Simulation summary

Task: estimate the r²SCAN result for BaSrPb (Pnma).
Answer: magnetic moment 0.00 μ_B/atom

Task: estimate the r²SCAN result for the (210) surface of Lu2MgO4 (Fd-3m).
Answer: γ_surf 1.46 J m⁻²

Q: What does r²SCAN give for Cu2B2Se3S (C2)?
A: The ΔH_f is -0.24 eV per atom.

Q: What does r²SCANh give for LaAgTi2O6 (Cmmm)?
A: The calculated band gap is 3.14 eV.